First-principles data

With DFT (PBEsol), we obtain for orthorhombic SnCdSTe in No. 25 a bulk modulus of 38 GPa.

Calculations on tetragonal PtNbSi2 in No. 129 with DFT (PBEsol) yield a bulk modulus of 186 GPa.

With PET-OMat-S (machine-learned potential), we obtain for rhombohedral Cu3Zn2Ge in No. 166 a bulk modulus of 106 GPa.

With PET-OMat-S (machine-learned potential), we obtain for trigonal Pt2LaSrAs2 in No. 164 a bulk modulus of 83 GPa.

With N12, we obtain for AgCd2AlSe4 in I-42m a bulk modulus of 52 GPa.

Calculations on rhombohedral La2BCl in No. 166 with MACE-MPA-0 (machine-learned potential) yield a bulk modulus of 46 GPa.

With vdW-DF2, we obtain for Lu2RuAgC in P4/mmm a bulk modulus of 105 GPa.

With DFT (PBEsol), we obtain for tetragonal Zn2Cu3Mo in No. 123 a bulk modulus of 164 GPa.

Calculations on LiCaZnF6 in P312 with DFT (PBEsol) yield a bulk modulus of 64 GPa.

Calculations on rhombohedral GaZn3AlSe6 in No. 160 with rVV10 yield a bulk modulus of 50 GPa.

Calculations on PbNbNO2 in I4cm with DFT (PBEsol) yield a bulk modulus of 121 GPa.

Calculations on K2GeH6 in Fm-3m with MACE-MPA-0 (machine-learned potential) yield a bulk modulus of 14 GPa.

Calculations on Na2AsH in I4mm with PET-OMAD-S (machine-learned potential) yield a bulk modulus of 20 GPa.

With DFT (PBEsol), we obtain for monoclinic HgZn4MgSe4Te2 in No. 8 a bulk modulus of 54 GPa.

With DFT (PBEsol), we obtain for Ir7Rh2 in P-31m a bulk modulus of 368 GPa.

Calculations on tetragonal Al2Ni5La in No. 139 with HSE06 hybrid DFT yield a bulk modulus of 124 GPa.